Crystal	Symmetry	Functional	Remark	Result
tetragonal AlCuK2P2	P42/m, #84	HSE06	-	computed band gap 2.35 eV
L12 InSc3	-	r²SCAN	-	formation energy -0.36 eV per atom
tetragonal FeO2Zn	P-4m2, #115	r2SCAN+U	-	density 5.25 g/cm³; energy above competing phases 49 meV/atom
triclinic Cl6CoNb	P1, #1	r2SCAN+U+rVV10	the magnetic order is undecided	largest atomic moment 2.64 μB; magnetisation 0.12 T; lead of parallel spins over the best other order 1 meV per magnetic atom
orthorhombic MnO5ScTa	Cmc21, #36	PBE	-	magnetic moment 0.00 μB per atom
orthorhombic CoPRe	Pnma, #62	r²SCAN	-	density 13.04 g/cm³; energy above competing phases 82 meV/atom; cohesive energy 5.52 eV/atom; states at Fermi level 0.35 per eV per atom
monoclinic Al3Li3Ni4O10	Pm, #6	r2SCAN+U	-	formation energy -2.29 eV per atom
tetragonal Br3Cl3Cs4Rb2	I4/mmm, #139	HSE06	-	computed band gap 6.13 eV